Calculated properties

| formula | symmetry | system | theory | remark | isotropic hyperfine interaction with the ²⁹Si nucleus [MHz] | silicon-29 dipolar hyperfine coupling constant (A∥ − A_iso)/2 [MHz] |
|---|---|---|---|---|---|---|
| 3C-SiC | F-43m | Au on Si's site, 3C polytype, charge +2, spin 1/2, about C3v symmetry, nucleus: Si with 4 C at 1.88 to 1.89 Å, 3.43 Å from the atom with the most spin, mean of 3 alike | HSE | the isotropic part lacks core polarization | 2.55 | -0.24 |
| c-Si | - | complex of a substitutional Pt dopant and a substitutional Sb dopant (PtSi–SbSi), charge 0, spin 1/2, about Cs symmetry, nucleus: Si with 4 Si at 2.35 to 2.36 Å, 5.91 Å from the atom with the most spin, mean of 2 alike | HSE | the isotropic part lacks core polarization | -25.1 | -3.79 |